| compound | space group | method | result |
|---|---|---|---|
| tetragonal Hf2Ga3 | I4/mmm | DFT (r2SCAN) | root-mean-square Fermi velocity 5.19 10⁵ m/s; plasma frequency along a 6.08 eV; plasma frequency along b 6.08 eV; plasma frequency along c 2.97 eV |
| Sr2Ir2Ge | Immm | DFT (r2SCAN) | root-mean-square Fermi velocity 4.68 10⁵ m/s; plasma frequency along a 5.13 eV; plasma frequency along b 4.25 eV; plasma frequency along c 1.88 eV |
| ScTi3N4 | I4/mmm | DFT (r2SCAN) | root-mean-square Fermi velocity 6.49 10⁵ m/s; plasma frequency along a 6.91 eV; plasma frequency along b 6.91 eV; plasma frequency along c 4.00 eV |
| orthorhombic Hf3As2 | Pnma | DFT (r2SCAN) | root-mean-square Fermi velocity 3.10 10⁵ m/s; plasma frequency along a 2.11 eV; plasma frequency along b 1.92 eV; plasma frequency along c 2.59 eV |
| tetragonal TaIr4Al3 | P4/mmm | DFT (r2SCAN) | root-mean-square Fermi velocity 4.56 10⁵ m/s; plasma frequency along a 5.84 eV; plasma frequency along b 5.84 eV; plasma frequency along c 1.29 eV |
| FeB-type TiSi | - | DFT (r2SCAN) | root-mean-square Fermi velocity 3.81 10⁵ m/s; plasma frequency along a 2.43 eV; plasma frequency along b 2.51 eV; plasma frequency along c 2.46 eV |
| Nb2C | Pnma | DFT (r2SCAN) | root-mean-square Fermi velocity 3.71 10⁵ m/s |
| monoclinic Hf3Zr2N4 | C2/m | DFT (r2SCAN) | root-mean-square Fermi velocity 4.38 10⁵ m/s; plasma frequency along a 3.19 eV; plasma frequency along b 3.96 eV; plasma frequency along c 3.36 eV |
| tetragonal Ni3Cu4Zn | P4mm | DFT (r2SCAN) | root-mean-square Fermi velocity 3.58 10⁵ m/s; plasma frequency along a 4.92 eV; plasma frequency along b 4.92 eV; plasma frequency along c 4.86 eV |
| trigonal Ba2IrAu | P-3m1 | DFT (r2SCAN) | root-mean-square Fermi velocity 4.71 10⁵ m/s; plasma frequency along a 2.03 eV; plasma frequency along b 2.03 eV; plasma frequency along c 2.69 eV |
| Zr5Ni4Al | P4/m | DFT (r2SCAN) | root-mean-square Fermi velocity 2.74 10⁵ m/s; plasma frequency along a 2.24 eV; plasma frequency along b 2.24 eV; plasma frequency along c 3.32 eV |
| orthorhombic CaAu2Al | Pnma | DFT (r2SCAN) | root-mean-square Fermi velocity 6.32 10⁵ m/s; plasma frequency along a 2.91 eV; plasma frequency along b 4.87 eV; plasma frequency along c 3.60 eV |